crystal	space group	theory	remark	result	experiment
Fm-3m Na2S(110) on Fd-3m Si(110), fit 3	-	r2SCAN+rVV10 with HSE06 band edges	-	valence band discontinuity ΔEv (positive if higher in Na2S) -2.06 eV; conduction band discontinuity ΔEc (positive if higher in Na2S) 0.414 eV	-
CuScS2(11-20)/TiPtSn(100)	-	r2SCAN+rVV10	-	work per unit area to separate the interface into two free surfaces 1.96 J/m²; closest atomic contact across the interface 2.48 Å; interface dipole -0.116 eV	-
Pm-3m Ni3Si(100) on Cmc21 Ca3Ti2O7(100)	-	r2SCAN+rVV10	-	closest atomic contact across the interface 1.93 Å; interface dipole 2.87 eV	-
SiO2(001) (P41212)/NaI(100) junction	-	r2SCAN+rVV10 with HSE06 band edges	-	valence band discontinuity ΔEv (positive if higher in SiO2) -2.77 eV; conduction band discontinuity ΔEc (positive if higher in SiO2) 0.322 eV	-
TaN(10-11) (P-62m)/CaZrO3(100)	-	r2SCAN+rVV10	-	closest atomic contact across the interface 1.92 Å; interface dipole 0.842 eV	-
Au(100)/BaHfN2(001) Schottky contact	-	r2SCAN+rVV10 with HSE06 band edges	this method failed a lab check: a barrier's change between two metals on one substrate	electron barrier height 1.80 eV; hole barrier height 0.343 eV	-
Ni3Se2(01-12)/BaTe3(100)	-	r2SCAN+rVV10	-	closest atomic contact across the interface 2.45 Å; interface dipole -0.156 eV	-
I41/amd YPO4(100) on P-3m1 La2O3(01-11)	-	r2SCAN+rVV10	-	work per unit area to separate the interface into two free surfaces 1.22 J/m²; closest atomic contact across the interface 2.16 Å; interface dipole 1.22 eV	-
Fm-3m TiN(100) on R-3m Sb2Te2Se(0001)	-	r2SCAN+rVV10	-	closest atomic contact across the interface 3.11 Å; interface dipole -1.18 eV	-
Fe2B(001)/Zr3GeO8(001) Schottky contact	-	r2SCAN+rVV10 with HSE06 band edges	this method failed a lab check: a barrier's change between two metals on one substrate	electron barrier height 1.95 eV; hole barrier height 3.76 eV	-
KNbO3/SrSnO3 interface, (001) orientation, at the in-plane lattice constant of SrSnO3	-	a dielectric-dependent hybrid+SOC	-	valence band discontinuity ΔEv (positive if higher in KNbO3) 0.734 eV; computed Eg(KNbO3) 2.80 eV; computed Eg(SrSnO3) 4.28 eV	-
rock-salt tantalum monocarbide	Fm-3m	r2SCAN+rVV10	-	net magnetic moment μ 0.00 μ_B/atom	-
As1 Cu1 Ge1 Ti1	P4/nmm	r2SCAN	-	bulk elastic modulus 123 GPa	-
vertical YOI/PtSeS heterostructure of monolayers	-	r2SCAN+rVV10 with HSE06 band edges	-	conduction band discontinuity ΔEc (positive if higher in YOI) 2.16 eV	-
CoSi2(111) contact to 1L MoTe2	-	r2SCAN+rVV10	-	ideal work of separation (unrelaxed) 0.405 J/m²; sheet-to-surface distance 3.21 Å; work function Φ of the contact 5.28 eV; vacuum level shift on adding the 2D layer -0.451 eV	-
SrHfO3(001)/CoCr2O4(110), lattice match 2	-	r2SCAN+rVV10	-	work per unit area to separate the interface into two free surfaces 2.89 J/m²; closest atomic contact across the interface 1.94 Å; interface dipole -1.27 eV	-
ZrSi2(010)/TlAlF4(001)	-	r2SCAN+rVV10	this method failed a lab check: work of separation	work per unit area to separate the interface into two free surfaces 0.409 J/m²	-
Na2Te(111)/hexagonal BN(0001)	-	r2SCAN+rVV10	-	work per unit area to separate the interface into two free surfaces 0.257 J/m²; closest atomic contact across the interface 2.90 Å; interface dipole 0.212 eV	-
BaTe(100)/ScBO3(10-14) junction	-	r2SCAN+rVV10 with HSE06 band edges	-	valence band discontinuity ΔEv (positive if higher in BaTe) 3.48 eV; conduction band discontinuity ΔEc (positive if higher in BaTe) -0.792 eV	-
AuZn(111)/NiSb(10-10), lattice match 3	-	r2SCAN+rVV10	-	work per unit area to separate the interface into two free surfaces 1.72 J/m²; closest atomic contact across the interface 2.35 Å; work function of AuZn minus that of NiSb -0.322 eV	-
Pm-3m NiAl(110) on Pm-3m SrTiO3(110)	-	r2SCAN+rVV10	this method failed a lab check: work of separation	work per unit area to separate the interface into two free surfaces 1.34 J/m²	-
Ge/Si on Si0.25Ge0.75(001)	-	HSE06+SOC	-	conduction band discontinuity ΔEc (positive if higher in Si) -0.727 eV; valence band discontinuity ΔEv (positive if higher in Ge) 0.651 eV; computed Eg(Ge) 0.704 eV; computed Eg(Si) 0.627 eV	the interface of Si with Ge: conduction band offset = 0.15 eV (Si's edge is the higher, 298 K, n-n heterojunction, Ge grown on cleaved Si, current-voltage), valence band offset = 0.83 eV (Ge's edge is the higher, (100) face, pseudomorphic, strained Ge on Si substrate, X-ray photoelectron spectroscopy)
P4/nmm TaMoN(001) on R-3m Bi2Se3(0001)	-	r2SCAN+rVV10	this method failed a lab check: work of separation	work per unit area to separate the interface into two free surfaces 0.815 J/m²	-
Ni(001) bonded to ZrSiO4(101) (zircon structure)	-	r2SCAN+rVV10	this method failed a lab check: a work of adhesion's change between two substrates	reversible work per unit area to separate the interface into two free surfaces 1.53 J/m²; work of adhesion (limited to the metal's work of cohesion) 1.53 J/m²; angle of contact 118 deg	-
BaO2(001)/Ta3N5(110)	-	r2SCAN+rVV10	-	work per unit area to separate the interface into two free surfaces 0.685 J/m²; closest atomic contact across the interface 1.82 Å; interface dipole -1.35 eV	-
InGaO3(0001)/CaPtF6(01-12) junction	-	r2SCAN+rVV10 with HSE06 band edges	-	valence band discontinuity ΔEv (positive if higher in InGaO3) 2.03 eV; conduction band discontinuity ΔEc (positive if higher in InGaO3) 0.677 eV	-
amorphous Y0.7Ti0.3O1.2N0.3 on GaN	-	r2SCAN	a learned potential made the glass	density ρ of the insulating film 4.62 g/cm³; electronic dielectric constant of the gate insulator 4.54	-
Os(0001) bonded to Zr-terminated SrZrO3(010) (orthorhombic perovskite structure)	-	r2SCAN+rVV10	this method failed a lab check: a work of adhesion's change between two substrates	reversible work per unit area to separate the interface into two free surfaces 1.58 J/m²; work of adhesion (limited to the metal's work of cohesion) 1.58 J/m²; angle of contact 124 deg	-
Cd5 S4 Se1	I-4	r2SCAN	-	net magnetic moment μ 0.00 μ_B/atom	-
vertical GeS/PbI2 heterostructure of monolayers	-	r2SCAN+rVV10 with HSE06 band edges	-	conduction band discontinuity ΔEc (positive if higher in GeS) 1.16 eV	-
Au(111)/CaMgC2O6(21-34) Schottky contact	-	r2SCAN+rVV10 with HSE06 band edges	this method failed a lab check: a barrier's change between two metals on one substrate	electron barrier height 3.80 eV; hole barrier height 3.39 eV	-
ScGe2(010)/Ag(100), lattice match 2	-	r2SCAN+rVV10	-	work per unit area to separate the interface into two free surfaces 2.22 J/m²; closest atomic contact across the interface 2.58 Å; work function of ScGe2 minus that of Ag 0.749 eV	-